| Crystal | Space group | Functional | Remark | Energy of mixing from Zn2NF and Zn2NH in the I41/amd structure [meV/atom] |
|---|---|---|---|---|
| Zn4N2HF | F222, No. 22 | r2SCANh | doubtful: it includes the strain energy of another functional's geometry | 9.633 |